Calculated properties

r2SCAN+SOC gives a neutral Ti interstitial in Ti5Pd (P4/mmm) (24-atom cell) an electronic DOS in a window of about ±0.4 eV centered on the Fermi energy of 1.038 states/eV per atom.